Computed values

SnCu$_{2}$BaS$_{4}$ (space group I222, orthorhombic), at 4 GPa by HSE06 → maximum distance from Ba to its first-shell neighbors 3.197 Å, relative volume change -10.05 %
BaSiP$_{2}$O$_{8}$ (space group C2/m, monoclinic), -1.6% isotropic strain within the (001) plane by HSE06 → maximum distance from Ba to its first-shell neighbors 2.940 Å, ε$_{⊥}$ (normal to the (001) plane) 0.783 %
Ba2HgAs2 (space group Cmc21), -2.4% biaxial strain in the (001) plane by HSE06 → maximum distance from Ba to its first-shell neighbors 3.466 Å
Ba4TiRuO8 (space group Cmmm), -0.5% uniaxial strain along [010] by HSE06 → maximum distance from Ba to its first-shell neighbors 2.852 Å
Hg$_{4}$Sr$_{2}$Ba (space group Immm, orthorhombic), -3% isotropic strain within the (001) plane by r2SCAN → maximum distance from Ba to its first-shell neighbors 3.890 Å, ε$_{⊥}$ (normal to the (001) plane) 3.152 %
BaAs$_{3}$ (space group C2/m, monoclinic), uniaxial [001] strain of -2% by r2SCAN → maximum distance from Ba to its first-shell neighbors 3.774 Å, average lateral strain 0.520 %
Ag$_{3}$CuBa$_{2}$O$_{4}$ (space group C2/m, monoclinic), -1.2% isotropic strain within the (001) plane by r2SCAN → maximum distance from Ba to its first-shell neighbors 2.930 Å, ε$_{⊥}$ (normal to the (001) plane) 1.345 %
high-temperature BaSiO$_{3}$, +1.2% isotropic strain within the (001) plane by r2SCAN → maximum distance from Ba to its first-shell neighbors 3.062 Å, ε$_{⊥}$ (normal to the (001) plane) -1.031 %
Ba$_{2}$HgSbBi (space group Cmc2$_{1}$, orthorhombic), -0.75% isotropic strain within the (001) plane by r2SCAN → maximum distance from Ba to its first-shell neighbors 3.573 Å, ε$_{⊥}$ (normal to the (001) plane) 1.015 %
Ba3SrMg2Si4O14 (space group Cm), +1% uniaxial strain along [010] by HSE06 → maximum distance from Ba to its first-shell neighbors 2.955 Å, average lateral strain -0.272 %
Nb$_{2}$BaO$_{6}$ (space group Pmma, orthorhombic), -0.8% isotropic strain within the (010) plane by r2SCAN → maximum distance from Ba to its first-shell neighbors 2.830 Å, ε$_{⊥}$ (normal to the (010) plane) 0.194 %
InCu$_{2}$BaSe$_{3}$S (space group Cm, monoclinic), uniaxial [010] strain of -4.5% by r2SCAN → maximum distance from Ba to its first-shell neighbors 3.524 Å, average lateral strain 2.136 %